Simulation summary

Compound, Functional, Remark, Result
C on S's site beside C on S's site across the layer in free-standing monolayer 2H-MoS2, rev-vdW-DF2, not checked against measurements, formation energy when neutral (from graphite and α-S) 7.08 eV
free-standing 2H-WSe2 monolayer with Pb at the W site, rev-vdW-DF2, "a lower bound, as the guest's own compounds aren't counted; not checked against measurements", "defect formation energy in the neutral charge state, W-rich limit, bulk fcc Pb as the Pb reservoir 5.15 eV; defect formation energy in the neutral charge state, Se-rich limit, bulk fcc Pb as the Pb reservoir 3.67 eV"
Al-adatom defect on free-standing monolayer SnSe in the puckered phase, r²SCAN+rVV10, not checked against measurements, uncharged-defect formation energy (μ_Al from bulk fcc Al) 1.85 eV
Pt on Se's site in free-standing monolayer InSe, rev-vdW-DF2, not checked against measurements, zero-charge formation energy relative to fcc Pt and solid Se 2.10 eV
intralayer W interstitial in free-standing monolayer WSi2N4, rev-vdW-DF2, the same atoms are lower as another defect; not checked against measurements, "zero-charge defect formation energy, bcc tungsten metal reservoir 9.82 eV"
single Mg atom adsorbed on a suspended 2H-MoTe2 monolayer, rev-vdW-DF2, not checked against measurements, formation energy in the 0 charge state from hcp Mg 1.08 eV